Simulation summary

Mg7Sn [Fm-3m] / r2SCAN / atomic volume: 22.5 Å³ per atom
FeCoPdNi [P2/m], +0.5% biaxial strain in the (001) plane / EAM (force field) / atomic volume: 12.3 Å³ per atom